First-principles data

LaCo2Ge2 (I4/mmm) by GGA-PBEsol => net magnetic moment μ 0.00 μ_B/atom